Calculated properties

Q: What does CCSD(T)//ωB97X-D3(BJ) give for dissociative electron attachment to gas-phase H$_2$NCH$_2$CH$_2$NH$_2$ forming NH$_2$⁻ and NH$_2$CH$_2$CH$_2$ (parent molecule: ethylenediamine) (remark: not checked against measurements)?
A: The thermodynamic threshold energy at 0 K is 2.91 eV.

Q: What does PBE0-D3(BJ)//ωB97X-D3(BJ) give for the gas-phase dissociative electron attachment e⁻ + MePO3H2 → CH3P(O)OH⁻ + OH (parent molecule: methylphosphonic acid) (remark: not checked against measurements)?
A: The thermodynamic threshold energy at 0 K is 3.28 eV.

Q: What does PBE0-D3(BJ)//ωB97X-D3(BJ) give for the gas-phase ion-pair formation e⁻ + Rh(chd) → Rh⁻ + chd⁺ + e⁻ (chd: 1,3-cyclohexadiene) (remark: not checked against measurements; an atom's spin-orbit lowering may be too small)?
A: The thermodynamic threshold energy at 0 K is 8.84 eV.

Task: estimate the B2GP-PLYP-D3(BJ)//ωB97X-D3(BJ) result for the gas-phase dissociative electron attachment e⁻ + CF3NF2 → NF2CF2⁻ (rearranged) + F (parent molecule: pentafluoromethylamine) (remark: not checked against measurements).
Answer: thermodynamic threshold energy at 0 K -0.08 eV